Simulation summary

| crystal | space group | system | functional | undoped Seebeck coefficient at room temperature (scattering rate proportional to the DOS) [uV/K] |
|---|---|---|---|---|
| Bi2Po2Te | R-3m | temperature: 300 | scattering in proportion to the density of states in r2SCAN with spin-orbit coupling | 10 |
| Bi2PoTe2 | C2/m | temperature: 300 | scattering in proportion to the density of states in r2SCAN with spin-orbit coupling | -5 |